Simulation summary

| compound | symmetry | system | theory | remark | result |
|---|---|---|---|---|---|
| CaPt | Pm-3m | - | r2SCAN+rVV10 | - | formation energy -0.9 eV atom⁻¹ |
| F3SnTl | R3c, #161 | - | optB86b-vdW | - | formation energy -2.2 eV atom⁻¹ |
| calcium stannate (CaSnO3) | Pnma, #62 | - | r2SCAN | - | calculated direct gap Eg^dir 3.37 eV |
| O6UW | P4, #75 | - | r2SCAN | - | volume per atom 16 Å^3/atom |
| BaCe2Rh6 | P-3m1, #164 | (0001)-oriented surface, alt. termination | PBE | - | specific surface energy 0.7 J/m^2 |
| AgAl5Se8 | F-43m, #216 | - | HSE06 | - | calculated E_gap 1.4 eV |
| CsH6KSi2 | R-3m, #166 | - | r2SCAN | - | magnetization M 0.0 μ_B/atom |
| Hf2Ge3Sb | Cmcm | - | r2SCAN | - | magnetization M 0.0 μ_B/atom |
| KPSr | Pnma, #62 | - | r2SCAN+rVV10 | - | calculated E_gap 2.0 eV |
| CdPt2Sr2 | Immm, #71 | (112)-oriented surface | PBE | - | workfunction 2.9 eV |
| CuMgNi2Y3 | Pmmn, #59 | - | r2SCAN | the magnetic order is undecided | magnetization M 0.1 μ_B/atom |
| PdCu7 | Im-3m | - | PBE | - | magnetization M 0.0 μ_B/atom |